According to TM, W2Au10ZnPd3 in Amm2 (remark: doubtful: it includes the strain energy of another functional's geometry) has an alloy formation enthalpy from the Fmmm parent compounds WAu5Pd2 and WAu5Zn2 of -9.301 meV atom⁻¹.